{"formula": "AlFeNb", "sg": "Amm2, No. 38", "xc": "r2SCAN", "largest atomic moment [μB]": 2.43, "magnetisation [T]": 0.26, "size of the spin polarisation at Fermi level [%]": 25, "lead of parallel spins over the best other order [meV per magnetic atom]": -37}
{"formula": "monoclinic VTe₂", "xc": "r²SCAN+rVV10", "remark": "the magnetic order is undecided", "largest atomic moment [μB]": 1.78, "magnetisation [T]": 0.22, "size of the spin polarisation at Fermi level [%]": 48, "lead of parallel spins over the best other order [meV per magnetic atom]": 3}
{"formula": "CoGdSi", "sg": "P4/nmm, No. 129", "xc": "r2SCAN", "largest atomic moment [μB]": 7.21, "magnetisation [T]": 0.00, "size of the spin polarisation at Fermi level [%]": 0.00, "lead of parallel spins over the best other order [meV per magnetic atom]": -14}
{"formula": "Re₂Y₅O₁₂", "sg": "C2/m, No. 12", "xc": "r2SCAN", "remark": "the magnetic order is undecided", "largest atomic moment [μB]": 0.47, "magnetisation [T]": 0.00, "lead of parallel spins over the best other order [meV per magnetic atom]": 0.0}